Calculated properties

r2SCAN+U gives NaO25P2W7 (P1) a per-atom electron population of the occupied W(5d) states of 3.1, a normalized first moment of the occupied W 5d projected density of states about E_F of -6.65 eV, a per-atom electron population of the occupied P(3p) states of 1.0, a normalized first moment of the occupied P 3p projected density of states about E_F of -8.17 eV, a per-atom electron population of the occupied O(2p) states of 4.9 and a normalized first moment of the occupied O 2p projected density of states about E_F of -5.60 eV.

r2SCAN gives Ba2RuIr3O12 (Cm) a per-atom electron population of the occupied O(2p) states of 4.9 and a normalized first moment of the occupied O 2p projected density of states about E_F of -3.92 eV.

r2SCAN predicts that Cr2RhTe4 (Fdd2) has a per-atom electron population of the occupied Te(5p) states of 4.3 and a normalized first moment of the occupied Te 5p projected density of states about E_F of -3.57 eV.

r2SCAN+rVV10 gives C20H14F4O4 (P-1) a per-atom electron population of the occupied C(2p) states of 2.6, an occupied C 2p band centre relative to the VBM of -4.79 eV, a per-atom electron population of the occupied H(1s) states of 0.7, an occupied H 1s band centre relative to the VBM of -5.52 eV, a per-atom electron population of the occupied O(2p) states of 4.4 and an occupied O 2p band centre relative to the VBM of -3.73 eV.